With r²SCAN+D3(BJ), we obtain for NbOBr2I in C2 (remark: doubtful: it includes the strain energy of another functional's geometry) a formation energy of -1.64 eV atom⁻¹.

With PET-OMAD-S (machine-learned potential), we obtain for BaCa2Zn2CdSn in R3m a formation energy of -0.33 eV atom⁻¹.

With DFT-PBEsol, we obtain for Al6MoO12 in #148 a formation energy of -2.75 eV atom⁻¹.

With PET-OMAD-S (machine-learned potential), we obtain for LaOs2Zn2C in P4/mmm a formation energy of -0.16 eV atom⁻¹.

Calculations on Ti2NiAs in #11 with DFT-r2SCAN yield a formation energy of -0.76 eV atom⁻¹.

With LAK, we obtain for SiZr3O8 in #115 (remark: doubtful: it includes the strain energy of another functional's geometry) a formation energy of -3.21 eV atom⁻¹.

Calculations on Ni3Nb2S8 in #164 with rVV10 (remark: not the ground state) yield a formation energy of -0.62 eV atom⁻¹.

With DFT-r2SCAN, we obtain for Ba3SrCu2O6 in #5 a formation energy of -2.24 eV atom⁻¹.

With DFT-PBEsol, we obtain for In7As4Sb3 in #146 a formation energy of -0.13 eV atom⁻¹.

Calculations on CaTiCl6 in #166 with r²SCAN+D3(BJ) (remark: doubtful: it relaxed to a cell whose proportions differ from the given one's by over 8%) yield a formation energy of -2.12 eV atom⁻¹.

With PET-OMat-S (machine-learned potential), we obtain for Y4AgAl3 in #25 a formation energy of -0.38 eV atom⁻¹.

With DFT-PBEsol, we obtain for IrRhGa4 in P4/mmm a formation energy of -0.40 eV atom⁻¹.